Computed values

Task: estimate the HSE06-D3(BJ)//r²SCAN+rVV10 result for the reaction O-H* + Hf(NMe2)4 → O-Hf(NMe2)3* + HNMe2 (first ligand exchange) on hexagonal wurtzite ZnO(0001) surface hydroxylated with 5.6 bridge-bonded OH per nm² (A = 1.08 nm² per surface cell) (remark: not checked against measurements; the polar slab has an unscreened field).
Answer: reaction energy ΔE, separated reactants → separated products, at the most favorable site found -3.21 eV

Q: What does HSE06 on r²SCAN geometries give for an O atom (bonded to 1 Ga and 2 Zn; 2.67 Å from the defect) at an O vacancy (charge +2; the missing O was bonded to 1 Ga and 2 Zn; nearest metals Zn at 2.3 Å, Zn at 2.6 Å, Ga at 2.9 Å, Zn at 3.1 Å and Zn at 3.1 Å) in amorphous gallium-zinc oxide (1:2 Ga:Zn) (remark: such values missed their lab check; a learned potential made the glass)?
A: The ¹⁷O C_Q is -4.65 MHz.

Task: estimate the DFT (PBEsol) result for the band of the Si-O stretch of OH bonded to Si (mixed with the bend of OH bonded to Si; motion of the slab's own bonds; one mode per cell) at the reacting site before the step Hf-O-H* + Ti(OMe)4 → Hf-O-Ti(OMe)3* + MeOH (earlier: HfCl4 binds at O-H and loses Cl as HCl, then H2O replaces the grafted group's Cl with OH, releasing HCl (three times)) on α-cristobalite SiO2(101) with 4.9 single silanols per nm² (1.6 nm² cell) (remark: not checked against measurements).
Answer: IR intensity per cell from the dynamic dipole normal to the surface 35 km/mol

Task: estimate the hybrid DFT (HSE06) result for monoclinic (P21/c) HfO2 with Sr on 3.12% of the cation sites and Mo on 3.12% of the cation sites (stress-free, one quasi-random Hf30SrMoO64 cell) (remark: not checked against measurements).
Answer: mean electronic dielectric constant 4.33

Q: What does DFT (r2SCAN) give for an O atom (bonded to 1 In, 1 Ga and 1 Zn; 2.82 Å from the defect) at interstitial H (charge +1; as a hydroxyl; nearest metals Zn at 2.4 Å, Zn at 2.4 Å, In at 2.5 Å, In at 2.6 Å and Ga at 2.7 Å) in a-InGaZnO (In:Ga:Zn = 2:1:2) (remark: such values missed their lab check; a learned potential made the glass)?
A: The ¹⁷O C_Q is 4.90 MHz and the asymmetry η_Q of the quadrupole coupling tensor is 0.46.

Task: estimate the BEEF-vdW on rev-vdW-DF2 geometries result for an ordered monolayer of the thiol C7H8S (R-SH → RS* + H*, R = benzyl, H* on a surface anion) on pristine (0001) face of the α polymorph of Al2O3 (2-molecule cell, 3.41 molecules/nm²) (remark: not checked against measurements).
Answer: SAM formation energy per molecule vs the unfunctionalized surface and gas-phase precursor (negative if exothermic) -1.59 eV

Task: estimate the r²SCAN+rVV10 result for P42/nmc tetragonal HfO2, Y on 12.5% of cation sites, compensating O vacancies on 3.12% of O sites (coherent with the (001) plane of the polar phase at +2% biaxial strain, in its own most stable orientation, one SQS supercell (Hf28Y4O62)) (remark: the tetragonal cell is distorted, and is tetragonal only on average).
Answer: mean Y charge state from Bader partitioning, positive for electron loss 2.25 e, mean Hf charge state from Bader partitioning, positive for electron loss 2.72 e and mean O charge state from Bader partitioning, positive for electron loss -1.38 e

Task: estimate the HISS result for hydrogen in an interstitial position (H_i) in cubic boron arsenide (F-43m) (μ_tot(q = 0) = 1 μB, μ_tot(q = -1) = 0 μB, q = -1 in a metastable atomic configuration) (remark: such barriers missed their lab check, and real ones can be far lower).
Answer: classical activation energy for electron capture at charge 0, from the CC diagram 0.08 eV and ΔE_b for e⁻ capture (Marcus), initial charge state 0 0.04 eV

Q: What does LAK on r²SCAN geometries give for an O atom (bonded to 1 In and 3 Zn; 3.52 Å from the defect) at interstitial H (charge +1; as a hydroxyl; nearest metals In at 2.7 Å, In at 2.8 Å, Zn at 2.8 Å, Zn at 2.8 Å and Ga at 3.1 Å) in amorphous In-Ga-Zn oxide (In:Ga:Zn = 2:1:3) (remark: such values missed their lab check; a learned potential made the glass; includes a lasting rearrangement of the glass)?
A: The ¹⁷O C_Q is -1.80 MHz.

Task: estimate the r²SCAN+rVV10 result for a freestanding (101)-oriented tetragonal Hf0.5Zr0.5O2 (P42/nmc) thin film with a thickness of 6 cation layers (indexed on a 3.6 × 3.6 × 5.2 Å cell, Hf and Zr in alternate planes, with 2 H2O taken up on each face, doped with 1 Sr for Hf and 1 O vacancy per 45 Å² cell, dopants in the middle layers) (remark: not checked against measurements; sensitive to the arrangement of H; the k-mesh can miss a band edge).
Answer: ionization energy of the face with the higher pre-doping vacuum level 6.96 eV, ionisation energy at the face with the lower vacuum level before doping 6.73 eV, electron affinity of the surface that had the higher vacuum level before doping 2.43 eV, E_A at the face with the lower vacuum level prior to doping 2.20 eV and calculated electronic band gap (counting any surface states) 4.53 eV

Task: estimate the RPBE on r²SCAN+rVV10 geometries result for a short-circuited TiN(111)/Hf0.5Zr0.5O2(001)/TiN(111) capacitor with a polar Pca2_1 film and Ti-terminated electrodes (8 cation planes thick, ordered alloy, rock-salt TiN strained to fit the film, abrupt single-domain model, polarization counted from cubic fluorite, with W in place of the metal of the electrode's first plane at its top interface) (remark: not checked against measurements; such voltages were far off in lab checks, mostly with the wrong sign).
Answer: built-in bias from the top-minus-bottom electron barrier difference at zero electric displacement 0.75 V

Task: estimate the DFT (r2SCAN) result for an O vacancy holding one H in amorphous In-Si oxide (In:Si = 14:1) (charge +1, with H bonded to In at 1.94 Å, In at 2.05 Å, In at 2.43 Å, and 2.60 Å from the nearest O) (remark: a learned potential made the glass; this method's wavenumbers just missed their lab check).
Answer: frequency of the highest harmonic H mode 1303 cm-1 and q_Bader(H) -0.49 e

Q: What does hybrid DFT (HSE06) give for O_i point defect near the interface of a-SiO2 on a-InGaZnO4 (defect 5.7 Å deep in amorphous InGaZnO4 from interface 1, attached to 1 In, 1 O and 1 Zn when its charge is +2, to 2 Ga, 1 In and 1 Zn when it is -2) (remark: one site in one model; the defect moves or rebonds away from this site; not converged with the cell's size; an unsure charge correction; its depth differs with its charge; this method missed its lab check)?
A: The thermodynamic charge-state transition energy (+2/0) measured from the valence band top of amorphous InGaZnO4 is 1.33 eV, the thermodynamic transition level (+2/0), energy below the conduction band minimum of amorphous InGaZnO4 is 1.30 eV, the thermodynamic charge-state transition energy (+2/0) measured from the valence band top of amorphous SiO2 is 2.51 eV and the thermodynamic transition level (+2/0), energy below the conduction band minimum of amorphous SiO2 is 4.97 eV.

Task: estimate the r²SCAN ΔSCF on r²SCAN+rVV10 geometries result for a C atom (bonded to H and 2 C, and to 2 Ru of the surface) of intact adsorbed (benzene)(1,3-cyclohexadiene)ruthenium on bare Ru(0001) (coverage 0.99 per nm²) (remark: not checked against measurements; partly dissociated, with a bond stretched by over 18%).
Answer: core-level C 1s binding-energy shift (relative to C bonded to H, 2 C and Ru in gaseous Ru(C6H6)(chd), a mean over 6 such atoms, after adding the adsorbate-free surface's work function) -0.73 eV, initial-state part of the C 1s shift (relative to C bonded to H, 2 C and Ru in gaseous Ru(C6H6)(chd), a mean over 6 such atoms, after adding the adsorbate-free surface's work function) 1.78 eV and final-state (screening) part of the C 1s shift (relative to C bonded to H, 2 C and Ru in gaseous Ru(C6H6)(chd), a mean over 6 such atoms, after adding the adsorbate-free surface's work function) -2.51 eV

Q: What does r²SCAN+rVV10 give for TiO2 in the rutile structure with Ti partially replaced by Zn and Ta (1 and 2, respectively, in 16 formula units) (lowest-energy configuration found, relaxed to zero stress, space group Cm, parent rutile axes with a ≤ b) (remark: not checked against measurements; the rutile cell can't hold a distortion that may lower it; functionals disagree on how polar it is; undoped rutile TiO2 comes out much too soft; includes local shifts around the defects)?
A: The mean Ti polar displacement along the a axis is 0.009 angstrom, the average b-axis polar displacement of titanium atoms is 0.009 angstrom and the avg. Ti polar shift ∥ c is 0.017 angstrom.

Q: What does optB88-vdW//rev-vdW-DF2 give for OH(ads) on Rh(111) precovered with cyclopentadienyl (Cp) groups at 1.9 per nm² (in-plane cell area 1.57 nm²) (remark: the same calculation in rev-vdW-DF2 missed its lab check on clean surfaces; the clean surface's cell may differ in width)?
A: The weakening of adsorption relative to the clean surface (positive if weaker) is -0.02 eV.